DFT results

crystal  symmetry  system  method  result
tetragonal SrVAlS₄  P4/nbm  -  HSE06  total magnetic moment per atom 0.3 μ_B/atom
hexagonal Sc₃Pt₂Sn₃  P6̄2m  -  WC  DOS within ~0.2 eV of E_F 0.480 states/eV per atom
NiCu3  P4/mmm  (110) surface, 5.3 Å film  MEAM (force field)  surface energy γ 1.5 J/m2
tetragonal Pt₆ZnSb  P4/mmm  substitutional Pd on the Pt site (next to 8 Pt, 2 Sb and 2 Zn), 1 out of 24  r2SCAN+SOC  DOS within ~0.4 eV of E_F 0.466 states/eV per atom